r²SCAN run on hexagonal elemental ruthenium (Ru) (No. 194), Ti on one Ru site paired with F displaced from the center of a second, vacant Ru site, 96-site supercell, 3.58 Å apart, on lattice sites 4.27 Å apart, sharing 3 host neighbours, F beside 3 Ru finished: V_rel(pair) − ΣV_rel(isolated defects) = 0.0 Å3, largest displacement among the host lattice atoms = 0.05 angstrom, net Bader charge of titanium = 1.42 e, shortest Ti-Ru interatomic distance = 2.64 angstrom, off-centre shift of titanium relative to its lattice site = 0.03 angstrom, net Bader charge of fluorine = -0.67 e
r²SCAN run on cubic molybdenum (Mo) (No. 229), Si_Mo-C_i pair, 108-site supercell, 2.40 Å apart, sharing no host neighbours, C beside 5 Mo finished: V_rel(pair) − ΣV_rel(isolated defects) = 0.8 Å3, largest displacement among the host lattice atoms = 0.35 angstrom, net Bader charge of silicon = -0.28 e, shortest Si-Mo interatomic distance = 2.67 angstrom, off-centre shift of silicon relative to its lattice site = 0.11 angstrom, net Bader charge of carbon = -1.46 e